{"compound": "amorphous SiB3.722C0.833 (density 2.054 g/cm³)", "method": "r²SCAN+rVV10", "remark": "a learned potential made the glass", "Young's modulus [GPa]": 179, "mean bond length [Å]": 1.848, "formation energy per atom [eV atom⁻¹]": 0.366, "calculated pressure [GPa]": -6.5}
{"compound": "amorphous B0.565C0.435:H (15 at.% H, density 2.249 g/cm³)", "method": "r²SCAN+rVV10", "remark": "a learned potential made the glass", "Young's modulus [GPa]": 272, "mean coordination number": 4.28, "mean bond length [Å]": 1.640, "formation energy per atom [eV atom⁻¹]": 0.277, "calculated pressure [GPa]": 5.2}
{"compound": "amorphous SiC0.816N0.224 (density 2.613 g/cm³)", "method": "r²SCAN+rVV10", "remark": "a learned potential made the glass", "Young's modulus [GPa]": 240, "mean bond length [Å]": 1.914, "formation energy per atom [eV atom⁻¹]": 0.00834, "calculated pressure [GPa]": -13}
{"compound": "amorphous C33H28Si27N12 at 2.450 g/cm³", "method": "r²SCAN+rVV10", "remark": "a learned potential made the glass", "Young's modulus [GPa]": 192, "mean coordination number": 3.72, "mean bond length [Å]": 1.802, "formation energy per atom [eV atom⁻¹]": -0.122, "calculated pressure [GPa]": 1.3}
{"compound": "amorphous Si0.455C0.545:H (23 at.% H, density 2.383 g/cm³)", "method": "r²SCAN+rVV10", "remark": "a learned potential made the glass", "Young's modulus [GPa]": 197, "mean bond length [Å]": 1.892, "formation energy per atom [eV atom⁻¹]": 0.0745, "calculated pressure [GPa]": -4.2}
{"compound": "amorphous Si91N9 at 2.375 g/cm³", "method": "r²SCAN+rVV10", "remark": "a learned potential made the glass", "Young's modulus [GPa]": 125, "mean coordination number": 3.88, "mean bond length [Å]": 2.280, "formation energy per atom [eV atom⁻¹]": 0.115, "calculated pressure [GPa]": -0.61}
{"compound": "amorphous B46C46H8 at 2.649 g/cm³", "method": "r²SCAN+rVV10", "remark": "a learned potential made the glass", "Young's modulus [GPa]": 384, "mean coordination number": 4.39, "mean bond length [Å]": 1.634, "formation energy per atom [eV atom⁻¹]": 0.367, "calculated pressure [GPa]": 12}
{"compound": "amorphous C47B24H18N11 at 2.426 g/cm³", "method": "r²SCAN+rVV10", "remark": "a learned potential made the glass", "Young's modulus [GPa]": 281, "mean coordination number": 3.45, "mean bond length [Å]": 1.512, "formation energy per atom [eV atom⁻¹]": 0.0933, "calculated pressure [GPa]": 11}
{"compound": "amorphous Si0.484C0.253N0.263:H (5 at.% H, density 2.540 g/cm³)", "method": "r²SCAN+rVV10", "remark": "a learned potential made the glass", "Young's modulus [GPa]": 206, "mean bond length [Å]": 1.866, "formation energy per atom [eV atom⁻¹]": -0.323, "calculated pressure [GPa]": -8.4}
{"compound": "amorphous Si0.696C0.304:H (21 at.% H, density 2.424 g/cm³)", "method": "r²SCAN+rVV10", "remark": "a learned potential made the glass", "Young's modulus [GPa]": 139, "mean bond length [Å]": 2.093, "formation energy per atom [eV atom⁻¹]": 0.163, "calculated pressure [GPa]": 1.4}
{"compound": "amorphous Si73H18O9 at 2.232 g/cm³", "method": "r²SCAN+rVV10", "remark": "a learned potential made the glass", "Young's modulus [GPa]": 94.0, "mean coordination number": 3.78, "mean bond length [Å]": 2.257, "formation energy per atom [eV atom⁻¹]": -0.164, "calculated pressure [GPa]": 2.1}
{"compound": "amorphous SiB0.121C0.212N0.182 (density 2.284 g/cm³)", "method": "r²SCAN+rVV10", "remark": "a learned potential made the glass", "Young's modulus [GPa]": 133, "mean bond length [Å]": 2.092, "formation energy per atom [eV atom⁻¹]": 0.0531, "calculated pressure [GPa]": -4.4}
{"compound": "amorphous Si0.639C0.25N0.111:H (28 at.% H, density 2.464 g/cm³)", "method": "r²SCAN+rVV10", "remark": "a learned potential made the glass", "Young's modulus [GPa]": 144, "mean bond length [Å]": 2.005, "formation energy per atom [eV atom⁻¹]": -0.0208, "calculated pressure [GPa]": 4.7}
{"compound": "amorphous Si0.602N0.398:H (7 at.% H, density 2.312 g/cm³)", "method": "r²SCAN+rVV10", "remark": "a learned potential made the glass", "Young's modulus [GPa]": 130, "mean bond length [Å]": 1.957, "formation energy per atom [eV atom⁻¹]": -0.532, "calculated pressure [GPa]": -4.1}
{"compound": "amorphous N55Si40H5 at 2.577 g/cm³", "method": "r²SCAN+rVV10", "remark": "a learned potential made the glass", "Young's modulus [GPa]": 208, "mean coordination number": 3.64, "mean bond length [Å]": 1.818, "formation energy per atom [eV atom⁻¹]": -0.987, "calculated pressure [GPa]": -10}
{"compound": "amorphous N47Si38H15 at 2.810 g/cm³", "method": "r²SCAN+rVV10", "remark": "a learned potential made the glass", "Young's modulus [GPa]": 218, "mean bond length [Å]": 1.768, "formation energy per atom [eV atom⁻¹]": -0.874, "calculated pressure [GPa]": -1.7}
{"compound": "amorphous C:H (24 at.% H, density 2.705 g/cm³)", "method": "r²SCAN+rVV10", "remark": "a learned potential made the glass", "Young's modulus [GPa]": 488, "mean coordination number": 3.60, "mean bond length [Å]": 1.500, "formation energy per atom [eV atom⁻¹]": 0.391, "calculated pressure [GPa]": 19}
{"compound": "amorphous SiC1.174 (density 2.572 g/cm³)", "method": "r²SCAN+rVV10", "remark": "a learned potential made the glass", "Young's modulus [GPa]": 246, "mean bond length [Å]": 1.911, "formation energy per atom [eV atom⁻¹]": 0.283, "calculated pressure [GPa]": -13}
{"compound": "amorphous B-N (36 at.% N, balance B, density 2.437 g/cm³)", "method": "r²SCAN+rVV10", "remark": "a learned potential made the glass", "Young's modulus [GPa]": 277, "mean coordination number": 3.74, "mean bond length [Å]": 1.589, "formation energy per atom [eV atom⁻¹]": -0.532, "calculated pressure [GPa]": 0.078}
{"compound": "amorphous SiC1.812N0.312 (density 2.310 g/cm³)", "method": "r²SCAN+rVV10", "remark": "a learned potential made the glass", "Young's modulus [GPa]": 178, "mean coordination number": 3.40, "mean bond length [Å]": 1.750, "formation energy per atom [eV atom⁻¹]": 0.284, "calculated pressure [GPa]": -3.6}
{"compound": "amorphous SiC0.075N0.418 (density 2.565 g/cm³)", "method": "r²SCAN+rVV10", "remark": "a learned potential made the glass", "Young's modulus [GPa]": 158, "mean coordination number": 3.68, "mean bond length [Å]": 2.049, "formation energy per atom [eV atom⁻¹]": -0.301, "calculated pressure [GPa]": -3.0}
{"compound": "amorphous Si0.46C0.28N0.26:H (50 at.% H, density 1.844 g/cm³)", "method": "r²SCAN+rVV10", "remark": "a learned potential made the glass", "Young's modulus [GPa]": 60.8, "mean bond length [Å]": 1.803, "formation energy per atom [eV atom⁻¹]": -0.314, "calculated pressure [GPa]": 1.9}
{"compound": "amorphous B-C (23 at.% C, balance B, density 2.523 g/cm³)", "method": "r²SCAN+rVV10", "remark": "a learned potential made the glass", "Young's modulus [GPa]": 412, "mean coordination number": 5.29, "mean bond length [Å]": 1.735, "formation energy per atom [eV atom⁻¹]": 0.243, "calculated pressure [GPa]": -2.5}
{"compound": "amorphous Si0.658B0.219N0.123:H (27 at.% H, density 2.027 g/cm³)", "method": "r²SCAN+rVV10", "remark": "a learned potential made the glass", "Young's modulus [GPa]": 85.1, "mean coordination number": 4.07, "mean bond length [Å]": 2.110, "formation energy per atom [eV atom⁻¹]": 0.0198, "calculated pressure [GPa]": -0.083}
{"compound": "amorphous Si-H-O (14 at.% H and 8 at.% O, balance Si, density 2.341 g/cm³)", "method": "r²SCAN+rVV10", "remark": "a learned potential made the glass", "Young's modulus [GPa]": 100, "mean coordination number": 3.82, "mean bond length [Å]": 2.262, "formation energy per atom [eV atom⁻¹]": -0.0970, "calculated pressure [GPa]": 3.8}
{"compound": "amorphous B:H (27 at.% H, density 2.136 g/cm³)", "method": "r²SCAN+rVV10", "remark": "a learned potential made the glass", "Young's modulus [GPa]": 247, "mean coordination number": 6.25, "mean bond length [Å]": 1.768, "formation energy per atom [eV atom⁻¹]": 0.155, "calculated pressure [GPa]": 13}
{"compound": "amorphous Si88N7C5 at 2.356 g/cm³", "method": "r²SCAN+rVV10", "remark": "a learned potential made the glass", "Young's modulus [GPa]": 131, "mean bond length [Å]": 2.265, "formation energy per atom [eV atom⁻¹]": 0.140, "calculated pressure [GPa]": -1.9}
{"compound": "amorphous SiB2.524N1.238 (density 2.115 g/cm³)", "method": "r²SCAN+rVV10", "remark": "a learned potential made the glass", "Young's modulus [GPa]": 154, "mean coordination number": 3.92, "mean bond length [Å]": 1.784, "formation energy per atom [eV atom⁻¹]": -0.220, "calculated pressure [GPa]": -2.9}
{"compound": "amorphous Si0.384B0.479N0.137:H (27 at.% H, density 2.365 g/cm³)", "method": "r²SCAN+rVV10", "remark": "a learned potential made the glass", "Young's modulus [GPa]": 162, "mean coordination number": 4.82, "mean bond length [Å]": 1.884, "formation energy per atom [eV atom⁻¹]": -0.0373, "calculated pressure [GPa]": 8.1}
{"compound": "amorphous SiB4.188N1.062 (density 1.791 g/cm³)", "method": "r²SCAN+rVV10", "remark": "a learned potential made the glass", "Young's modulus [GPa]": 130, "mean bond length [Å]": 1.796, "formation energy per atom [eV atom⁻¹]": 0.00941, "calculated pressure [GPa]": -6.1}
{"compound": "amorphous Si-N-O (23 at.% N and 10 at.% O, balance Si, density 2.192 g/cm³)", "method": "r²SCAN+rVV10", "remark": "a learned potential made the glass", "Young's modulus [GPa]": 108, "mean coordination number": 3.51, "mean bond length [Å]": 2.058, "formation energy per atom [eV atom⁻¹]": -0.629, "calculated pressure [GPa]": -3.5}
{"compound": "amorphous Si0.639N0.361:H (17 at.% H, density 2.178 g/cm³)", "method": "r²SCAN+rVV10", "remark": "a learned potential made the glass", "Young's modulus [GPa]": 108, "mean coordination number": 3.61, "mean bond length [Å]": 1.991, "formation energy per atom [eV atom⁻¹]": -0.430, "calculated pressure [GPa]": -1.9}